Simulation summary

tetragonal LiAcCl4 (I41/a, #88)
functional: LDA
TD-DFT optical penetration depth δp at λ = 30.4 nm: 153.5 nm
TD-DFT optical penetration depth δp at λ = 58.4 nm: 8.7 nm
reflectance at a wavelength of 30.4 nm from time-dependent density functional theory: 0.38 %
reflectance at a wavelength of 58.4 nm from time-dependent density functional theory: 9.4 %
optical penetration depth at 30.4 nm divided by that at 58.4 nm: 17.6

trigonal Mo2C (dimolybdenum carbide) (P-31m, #162)
functional: LDA
TD-DFT optical penetration depth δp at λ = 30.4 nm: 7.7 nm
TD-DFT optical penetration depth δp at λ = 58.4 nm: 6.0 nm
reflectance at a wavelength of 30.4 nm from time-dependent density functional theory: 2.35 %
reflectance at a wavelength of 58.4 nm from time-dependent density functional theory: 30.4 %

MgZn2-type ZrOs2
functional: LDA
TD-DFT optical penetration depth δp at λ = 30.4 nm: 12.9 nm
TD-DFT optical penetration depth δp at λ = 58.4 nm: 6.2 nm
reflectance at a wavelength of 30.4 nm from time-dependent density functional theory: 2.32 %
reflectance at a wavelength of 58.4 nm from time-dependent density functional theory: 26.4 %

β-thorium(IV) chloride
functional: LDA
TD-DFT optical penetration depth δp at λ = 30.4 nm: 65.1 nm
TD-DFT optical penetration depth δp at λ = 58.4 nm: 9.4 nm
reflectance at a wavelength of 30.4 nm from time-dependent density functional theory: 0.62 %
reflectance at a wavelength of 58.4 nm from time-dependent density functional theory: 8.7 %
optical penetration depth at 30.4 nm divided by that at 58.4 nm: 7.0

MoTc3Al2B4 (Amm2)
functional: LDA
TD-DFT optical penetration depth δp at λ = 30.4 nm: 15.9 nm
TD-DFT optical penetration depth δp at λ = 58.4 nm: 6.8 nm
reflectance at a wavelength of 30.4 nm from time-dependent density functional theory: 0.66 %
reflectance at a wavelength of 58.4 nm from time-dependent density functional theory: 36.1 %

Rb2TlAgCl6 (Fm-3m)
functional: LDA
TD-DFT optical penetration depth δp at λ = 30.4 nm: 37.8 nm
TD-DFT optical penetration depth δp at λ = 58.4 nm: 11.0 nm
reflectance at a wavelength of 30.4 nm from time-dependent density functional theory: 0.41 %
reflectance at a wavelength of 58.4 nm from time-dependent density functional theory: 7.1 %
optical penetration depth at 30.4 nm divided by that at 58.4 nm: 3.4

tetragonal LiRaCl3 (P4/mbm, #127)
functional: LDA
TD-DFT optical penetration depth δp at λ = 30.4 nm: 154.5 nm
TD-DFT optical penetration depth δp at λ = 58.4 nm: 7.8 nm
reflectance at a wavelength of 30.4 nm from time-dependent density functional theory: 0.38 %
reflectance at a wavelength of 58.4 nm from time-dependent density functional theory: 18.2 %
optical penetration depth at 30.4 nm divided by that at 58.4 nm: 19.9

tetragonal ordered W0.8Mo0.2 (I4/m, #87)
functional: LDA
TD-DFT optical penetration depth δp at λ = 30.4 nm: 9.6 nm
TD-DFT optical penetration depth δp at λ = 58.4 nm: 5.5 nm
reflectance at a wavelength of 30.4 nm from time-dependent density functional theory: 1.63 %
reflectance at a wavelength of 58.4 nm from time-dependent density functional theory: 45.9 %

monoclinic CoU2S5 (C2/c, #15)
functional: r2SCAN
TD-DFT optical penetration depth δp at λ = 30.4 nm: 28.9 nm
TD-DFT optical penetration depth δp at λ = 58.4 nm: 10.7 nm
reflectance at a wavelength of 30.4 nm from time-dependent density functional theory: 0.92 %
reflectance at a wavelength of 58.4 nm from time-dependent density functional theory: 13.9 %
optical penetration depth at 30.4 nm divided by that at 58.4 nm: 2.7

ε-titanium dihydride
functional: r2SCAN
TD-DFT optical penetration depth δp at λ = 30.4 nm: 9.9 nm
TD-DFT optical penetration depth δp at λ = 58.4 nm: 14.4 nm
reflectance at a wavelength of 30.4 nm from time-dependent density functional theory: 1.47 %
reflectance at a wavelength of 58.4 nm from time-dependent density functional theory: 19.3 %

tetragonal Pt5TlAs (P4/mmm, #123)
functional: LDA
TD-DFT optical penetration depth δp at λ = 30.4 nm: 9.9 nm
TD-DFT optical penetration depth δp at λ = 58.4 nm: 6.5 nm
reflectance at a wavelength of 30.4 nm from time-dependent density functional theory: 2.31 %
reflectance at a wavelength of 58.4 nm from time-dependent density functional theory: 15.6 %

tetragonal HfReN (P4/nmm, #129)
functional: LDA
TD-DFT optical penetration depth δp at λ = 30.4 nm: 8.3 nm
TD-DFT optical penetration depth δp at λ = 58.4 nm: 5.7 nm
reflectance at a wavelength of 30.4 nm from time-dependent density functional theory: 2.34 %
reflectance at a wavelength of 58.4 nm from time-dependent density functional theory: 25.3 %

hexagonal MoBeB4 (P-6m2, #187)
functional: LDA
TD-DFT optical penetration depth δp at λ = 30.4 nm: 18.2 nm
TD-DFT optical penetration depth δp at λ = 58.4 nm: 7.9 nm
reflectance at a wavelength of 30.4 nm from time-dependent density functional theory: 1.09 %
reflectance at a wavelength of 58.4 nm from time-dependent density functional theory: 31.2 %

monoclinic Mg3Al2O6 (C2/m, #12)
functional: LDA
TD-DFT optical penetration depth δp at λ = 30.4 nm: 23.4 nm
TD-DFT optical penetration depth δp at λ = 58.4 nm: 6.9 nm
reflectance at a wavelength of 30.4 nm from time-dependent density functional theory: 0.68 %
reflectance at a wavelength of 58.4 nm from time-dependent density functional theory: 20.8 %

cubic ThUBe26 (F432, #209)
functional: r2SCAN
TD-DFT optical penetration depth δp at λ = 30.4 nm: 81.9 nm
TD-DFT optical penetration depth δp at λ = 58.4 nm: 19.7 nm
reflectance at a wavelength of 30.4 nm from time-dependent density functional theory: 0.54 %
reflectance at a wavelength of 58.4 nm from time-dependent density functional theory: 8.5 %

ReMnB4 (P-6m2)
functional: LDA
TD-DFT optical penetration depth δp at λ = 30.4 nm: 37.6 nm
TD-DFT optical penetration depth δp at λ = 58.4 nm: 5.8 nm
reflectance at a wavelength of 30.4 nm from time-dependent density functional theory: 0.88 %
reflectance at a wavelength of 58.4 nm from time-dependent density functional theory: 41.8 %